Within DD-PBE0 on HSE06 geometries, Ti on Si's site in diamond cubic Si (Fd-3m) (charge -1, spin 1/2, about D2d symmetry, nucleus: Si with 4 Si at 2.35 to 2.36 Å, 7.71 Å from the atom with the most spin, mean of 4 alike) (remark: sensitive to the k-mesh) is found to have a net spin within the atom's Voronoi cell of -0.001 electrons. Within PBEsol on HSE06 geometries, a W_i center in baddeleyite-type HfO2 (charge -1, spin 1/2, about C1 symmetry, nucleus: W with 5 O at 2.11 to 2.28 Å and 2 Hf at 2.55 to 2.58 Å, part of the defect and with the most spin) is found to have a net spin within the atom's Voronoi cell of 0.607 electrons. Interstitial C next to interstitial O in 4H-SiC (P63mc) (4H polytype, charge -1, spin 1/2, about Cs symmetry, nucleus: Si with 4 C at 1.82 to 1.93 Å and 1 O at 1.93 Å, 1.82 Å from the atom with the most spin) was studied in HSE06, where its net spin within the atom's Voronoi cell equals 0.024 electrons, its N_s↑ − N_s↓ in the atom's PAW sphere equals -0.003 electrons, its p-projected spin magnetization within the atom's PAW sphere equals -0.006 electrons and its d contribution to the site's PAW-sphere spin magnetisation equals 0.014 electrons.